First-principles data

When a (116) slab of tetragonal In2AlAs3 in I-4m2, #119 is calculated with the study of adsorption in HSE06 (starting from r2SCAN+rVV10's structures), the E_ads(O) from HSE06 is 0.38 eV, the E_ads(S) from HSE06 is -0.04 eV and the HSE06 adsorption energy of O relative to that of S is 0.42 eV.